Simulation summary

crystal	case	functional	remark	thermochemical reaction threshold ΔE(0 K) [eV]
dipolar dissociation (DD) channel e⁻ + AsO2Br → Br⁻ + [AsO2]⁺ + e⁻ (gas phase)	-	PBE0-D3(BJ)//ωB97X-D3(BJ)	not checked against measurements	9.57
gas-phase dissociative ionization e⁻ + AsH2(NEt2) → AsH2⁺ + NEt2 + 2 e⁻	-	PBE0-D3(BJ)//ωB97X-D3(BJ)	not checked against measurements	11.60
gas-phase dissociative ionization e⁻ + PPhCl2 → PPhCl⁺ + Cl + 2 e⁻	-	B2GP-PLYP-D3(BJ)//ωB97X-D3(BJ)	not checked against measurements	10.63
gas-phase DEA reaction MoClBr4 + e⁻ → MoClBr3⁻ + Br	-	r2SCAN-D4//ωB97X-D3(BJ)	not checked against measurements	-1.18
gas-phase dissociative electron attachment e⁻ + SnMe3I → SnMe2I + CH3⁻	-	ωB97M-V//ωB97X-D3(BJ)	not checked against measurements	2.85
the gas-phase dissociative ionization e⁻ + MoOF4 → MoOF3⁺ + F + 2 e⁻	-	ωB97M-V//ωB97X-D3(BJ)	not checked against measurements	13.49
the gas-phase dissociative ionization e⁻ + HfCp2 → HfCp + Cp⁺ + 2 e⁻	-	B2GP-PLYP-D3(BJ)//ωB97X-D3(BJ)	not checked against measurements; a ground state's spin is unsure; spin-contaminated	12.96
gas-phase DEA reaction ZrF4(OH2) + e⁻ → ZrF3(OH2)⁻ + F	-	ωB97M-V//ωB97X-D3(BJ)	not checked against measurements	6.04
gas-phase negative ion formation via e⁻ + GaI2 → GaI + I⁻	-	B2GP-PLYP-D3(BJ)//ωB97X-D3(BJ)	not checked against measurements	-1.81
the gas-phase dissociative ionization e⁻ + PH2(tBu) → PH2⁺ + tBu + 2 e⁻	-	r2SCAN-D4//ωB97X-D3(BJ)	not checked against measurements	12.57
gas-phase dissociative ionization e⁻ + SiEt(OMe)3 → Si(OMe)3 + C2H5⁺ + 2 e⁻	-	ωB97M-V//ωB97X-D3(BJ)	not checked against measurements	12.03
the gas-phase dissociative ionization e⁻ + WO(NH2) → W(NH2) + O⁺ + 2 e⁻	-	ωB97M-V//ωB97X-D3(BJ)	not checked against measurements; a ground state's spin is unsure	20.97
ionizing electron–Ir(SiH3)(CO)4 collision producing Ir(CO)4 + SiH3⁺ + 2e in the gas phase	-	ωB97M-V//ωB97X-D3(BJ)	not checked against measurements	11.00
gas-phase dissociative ionization e⁻ + InF3(NCMe) → InF2(NCMe)⁺ + F + 2 e⁻	NCMe: acetonitrile	ωB97M-V//ωB97X-D3(BJ)	not checked against measurements	11.89
gas-phase electron-impact dissociative ionization NSi2H6 + e⁻ → SiH3N⁺ (rearranged) + SiH3 + 2e⁻	parent molecule: disilylaminyl radical	r2SCAN-D4//ωB97X-D3(BJ)	not checked against measurements	10.96
ionizing collision of an electron with a free CH3CHFCH3 molecule producing CH3CFCH3 + H⁺ + 2e	parent molecule: 2-fluoropropane	CCSD(T)//ωB97X-D3(BJ)	-	17.76
gas-phase dissociative ionization e⁻ + GeMe2(SiH3) → GeMe2⁺ + SiH3 + 2 e⁻	-	r2SCAN-D4//ωB97X-D3(BJ)	not checked against measurements	9.72
gas-phase dissociative ionization e⁻ + AlMe2(O2CH) → AlMe(O2CH) + CH3⁺ + 2 e⁻	-	B2GP-PLYP-D3(BJ)//ωB97X-D3(BJ)	not checked against measurements	13.41
ionizing collision of an electron with a free AlF2I molecule producing AlF2 + I⁺ + 2e	-	ωB97M-V//ωB97X-D3(BJ)	not checked against measurements	13.78
gas-phase negative ion formation via e⁻ + CHBr2 → CHBr + Br⁻	-	CCSD(T)//ωB97X-D3(BJ)	not checked against measurements; a ground state's spin is unsure; spin-contaminated	-0.32
gas-phase dissociative electron attachment e⁻ + Mo(NtBu)2H → Mo(NtBu)H + NtBu⁻	-	r2SCAN-D4//ωB97X-D3(BJ)	not checked against measurements; the double hybrid and the other functionals disagree	4.48
dipolar dissociation (DD) channel e⁻ + POBr3 → O⁻ + [PBr3]⁺ + e⁻ (gas phase)	-	PBE0-D3(BJ)//ωB97X-D3(BJ)	not checked against measurements	12.82
dipolar dissociation (DD) channel e⁻ + VI4 → I⁻ + [VI3]⁺ + e⁻ (gas phase)	-	CCSD(T)//ωB97X-D3(BJ)	not checked against measurements; some of this molecule's thresholds have a large triples correction	7.16
gas-phase dissociative ionization e⁻ + GeH(vinyl) → Ge(vinyl)⁺ + H + 2 e⁻	-	CCSD(T)//ωB97X-D3(BJ)	not checked against measurements	9.82
the gas-phase dissociative ionization e⁻ + SiClBr2I → SiClBr2⁺ + I + 2 e⁻	-	ωB97M-V//ωB97X-D3(BJ)	not checked against measurements	10.58
F⁻ + Te channel in DEA to gaseous TeF	-	ωB97M-V//ωB97X-D3(BJ)	not checked against measurements	0.17
gas-phase dissociative electron attachment e⁻ + Si(OMe)3(OAc) → Si(OMe)3 + OAc⁻	-	B2GP-PLYP-D3(BJ)//ωB97X-D3(BJ)	not checked against measurements	2.22
CClI⁺ + F + 2e⁻ channel in electron ionization of gaseous CFClI	-	r2SCAN-D4//ωB97X-D3(BJ)	not checked against measurements	12.81
the gas-phase dissociative ionization e⁻ + SiCl2(AsH3) → SiCl2⁺ + AsH3 + 2 e⁻	-	B2GP-PLYP-D3(BJ)//ωB97X-D3(BJ)	not checked against measurements	9.76
the gas-phase ion-pair formation e⁻ + Sn(acac) → Sn⁺ + acac⁻ + e⁻	acac: acetylacetonato	B2GP-PLYP-D3(BJ)//ωB97X-D3(BJ)	not checked against measurements	7.97
reaction Mo(CO)2(PF3)(g) + e⁻ → Mo(CO)2⁻(g) + PF3(g)	-	PBE0-D3(BJ)//ωB97X-D3(BJ)	not checked against measurements	1.22
gas-phase DEA reaction PbOCl2 + e⁻ → PbCl2⁻ + O	-	r2SCAN-D4//ωB97X-D3(BJ)	not checked against measurements	-0.73